Task: estimate the GGA-PBEsol result for wolframite-type GaTaO4 (space group P2/c).
Answer: mean distance from the Ga site to its 6 nearest neighbours 1.992 Å